Computed values

Q: What does DFT-PBEsol give for interstitial P in zinc-blende GaAs [F-43m] (charge -1) (remark: from a small supercell, whose images affect the defect strongly)?
A: The shortest P–Ga interatomic distance is 2.28 Å, the bond-stretching force constant k between P and its nearest Ga neighbor is 9.1 eV/Å², the shortest P–As interatomic distance is 2.30 Å, the bond-stretching force constant k between P and its nearest As neighbor is 8.9 eV/Å², the 2nd shortest P-Ga interatomic distance around P is 2.33 Å and the P–Ga stretching force constant for the 2nd nearest Ga atom is 7.7 eV/Å².